DFT results

Compound & Method & Density of electronic states g(E) within roughly 0.2 eV on either side of the Fermi level [states/eV per atom] & Average band velocity magnitude at E$_F$ [10⁵ m/s] \\
\hline
γ-CuTi-type AgZr & DFT (LDA) & 0.576 & 4.858 \\